- Ta₂NbB₄ [Immm]: r2SCAN meta-GGA compression modulus 301 GPa